Calculated properties

With r2SCAN+U, with PBEsol+U's ε∞, we obtain for double perovskite NiMnIn2O6 an ε(0) of 24.
With r2SCANh, we obtain for BGGSe in P1 an ε(0) of 14.
With HSE06, we obtain for wadeite-type K2HfSi3O9 an ε(0) of 9.
Calculations on weberite lead antimonate in Ima2 with r2SCANh yield an ε(0) of 24.